First-principles data

| Formula | Symmetry | System | Functional | Remark | c44 [GPa] | Poisson's ratio from the Hill-averaged bulk and shear moduli | Longitudinal wave velocity of the polycrystalline aggregate [km s⁻¹] | Polycrystalline shear wave velocity [km s⁻¹] | Debye temperature (elastic) [K] |
|---|---|---|---|---|---|---|---|---|---|
| Cd3 Hg2 Te6 Zn1 | P3m1 | - | MACE-MPA-0 (machine-learned potential) | - | 10.86 | 0.335 | 2.920 | 1.455 | 147.7 |
| Au3 Pt4 | R3 | - | PET-OMAD-S (machine-learned potential) | - | 31.12 | 0.428 | 3.590 | 1.272 | 171.6 |
| Na2TlPS4 | I-42m | - | SevenNet-l3i5 (machine-learned potential) | doubtful: the cell is unstable against strain in DFT | 6.82 | 0.403 | 2.980 | 1.203 | 137.4 |
| V2WGe2 | P4/mbm | - | PET-OMat-S (machine-learned potential) | - | 95.44 | 0.350 | 5.167 | 2.482 | 340.2 |
| Co1 Cu1 Y2 | P4/mmm | - | SevenNet-l3i5 (machine-learned potential) | not the ground state | 5.94 | 0.418 | 4.024 | 1.514 | 188.2 |
| Be1 Cd5 S4 Te2 | P3m1 | - | MACE-MPA-0 (machine-learned potential) | - | 12.51 | 0.353 | 3.694 | 1.760 | 195.6 |
| Cu5 Ru3 Ti8 | P4mm | - | MACE-MPA-0 (machine-learned potential) | - | 76.27 | 0.339 | 5.417 | 2.674 | 365.9 |
| MgAl2P2 | P63/mmc | on the lattice of MgIn2P2 | PET-OMAD-S (machine-learned potential) | - | 16.21 | 0.227 | 5.913 | 3.514 | 410.6 |
| Al1 Ga3 In1 N5 | R3m | - | PET-OMat-S (machine-learned potential) | - | 107.1 | 0.251 | 7.228 | 4.165 | 636.2 |
| Ba3 N2 Ni1 O1 | P4/mmm | - | SevenNet-l3i5 (machine-learned potential) | - | 16.13 | 0.330 | 3.946 | 1.989 | 236.3 |
| Al2 As3 Bi3 Ga4 | P3m1 | - | DFT (PBEsol) | - | 23.61 | 0.293 | 3.767 | 2.039 | 225.5 |
| Al3 Pt1 Ta2 | R-3m | - | EAM (force field) | doubtful: it relaxed to a cell whose proportions differ from the given one's by over 8% | 33.58 | 0.387 | 4.100 | 1.761 | 231.0 |